First-principles data

According to rev-vdW-DF2, the reaction AlH(CH3)2* → Al(CH3)2* + H* on Al/Sc-terminated Al3Sc(111) precovered with 2.5 acac per nm² (2.03 nm² cell, acac: acetylacetonate) (remark: this method missed its lab check on clean surfaces' barriers; the layer rearranges into a higher form than its reference, and a lower one may exist) has an Ea from the adsorbed reactant of 0.27 eV, a reverse Ea relative to isolated adsorbed products of 0.92 eV and a transition-state energy relative to the gas-phase reactant of -1.11 eV.
At the RPBE//rev-vdW-DF2 level, SiH(CH3)3* dissociation into Si(CH3)3* + H* on the Mo(110) surface at an acac coverage of 2.3 nm⁻² (1.75 nm² cell, acac: acetylacetonate) (remark: the layer has a lower arrangement that the search missed; the reactant is unbound in this method, so this means little) shows an Ea from the adsorbed reactant of 1.51 eV.
According to RPBE//rev-vdW-DF2, the bond-breaking step CH3CH2I* → CH3CHI* + H* on chlorine-precovered iridium (111), 7.8 Cl nm⁻² (in-plane cell area 1.03 nm²) (remark: the barrier may be too high, as the path starts above the reactants' lowest state; the layer rearranges into a higher form than its reference, and a lower one may exist; the search may have missed a lower arrangement of the layer; the reactant is unbound in this method, so this means little) has an Ea from the adsorbed reactant of 2.05 eV.
At the optB88-vdW//rev-vdW-DF2 level, the reaction NH2NH* → NH2* + NH* on Pt(111) (remark: the same calculation in rev-vdW-DF2 missed its lab check) shows an Ea from the adsorbed reactant of 0.91 eV.
According to optB88-vdW//rev-vdW-DF2, the surface reaction CHCNH_ads → CHCN_ads + H_ads on CoSi2(110), Co/Si termination (remark: the same calculation in rev-vdW-DF2 missed its lab check) has an Ea from the adsorbed reactant of 1.00 eV.
According to r2SCAN+rVV10//rev-vdW-DF2, the reaction RhCl(CO)2* → RhCl(CO)* + CO* on Si-terminated MnP-type RhSi(011) (axes b < a < c) precovered with 3.8 N(CH3)2 per nm² (in-plane cell area 1.58 nm²) (remark: the same calculation in rev-vdW-DF2 missed its lab check on clean surfaces' barriers) has an Ea from the adsorbed reactant of 1.04 eV, a transition-state energy relative to the gas-phase reactant of -2.70 eV and a ΔETS relative to the clean surface (gas-phase reference for both) of 0.58 eV.
According to RPBE//rev-vdW-DF2, the surface step CpAlCl2(a) → AlCl2(a) + Cp(a) on a CoAl(110) slab terminated by both Al and Co (remark: an adsorbate's ring lies on the surface, and has nearly left its metal; may include the slab's own magnetism) has an Ea from the adsorbed reactant of 0.42 eV.
At the rev-vdW-DF2 level, the reaction Ti(N(CH3)2)2Cl2* → Ti(N(CH3)2)Cl2* + N(CH3)2* on Si/Ti-terminated C54-TiSi2(131) (axes a < b < c) (remark: this method missed its lab check; it probably has a faster way to split) shows an Ea from the adsorbed reactant of 0.45 eV and a transition-state energy relative to the gas-phase reactant of -2.84 eV.
At the optB88-vdW//rev-vdW-DF2 level, Al(CH3CH(CH2)CH3)F_ads → Al(CH3CH(CH2)CH3)_ads + F_ads on Al-terminated D023-ZrAl3(110) (remark: the same calculation in rev-vdW-DF2 missed its lab check) shows an Ea from the adsorbed reactant of 0.42 eV.
At the optB88-vdW//rev-vdW-DF2 level, the reaction MoHCp2* → MoH(Cp)* + (Cp)* on Si-terminated Mo5Si3(110) (remark: the same calculation in rev-vdW-DF2 missed its lab check; the barrier may be far too high, as the path may not begin at the reactant's lowest pose) shows an Ea from the adsorbed reactant of 0.44 eV.
At the r2SCAN+rVV10//rev-vdW-DF2 level, the reaction N2H4* → NH2NH* + H* on Ru(0001) precovered with 11.8 F per nm² (1.02 nm² cell) (remark: the same calculation in rev-vdW-DF2 missed its lab check on clean surfaces' barriers; the barrier may be too high, as the path starts above the reactants' lowest state) shows an Ea from the adsorbed reactant of 2.49 eV, a reverse Ea relative to isolated adsorbed products of 1.41 eV and a ΔETS relative to the clean surface (gas-phase reference for both) of 0.21 eV.
According to r2SCAN+rVV10//rev-vdW-DF2, the reaction Ni(iPr-dad)2* → Ni(CH3CH(CH3)NCHCHNC(CH3)CH3)(iPr-dad)* + H* on Al/Ni-terminated NiAl(110) precovered with 4.9 C2H5 per nm² (1.64 nm² cell, iPr-dad: 1,4-diisopropyl-1,4-diazabutadiene) (remark: the same calculation in rev-vdW-DF2 missed its lab check on clean surfaces' barriers; the barrier may be too high, as the path starts above the reactants' lowest state) has an Ea from the adsorbed reactant of 1.32 eV, a transition-state energy relative to the gas-phase reactant of 0.54 eV and a ΔETS relative to the clean surface (gas-phase reference for both) of 1.50 eV.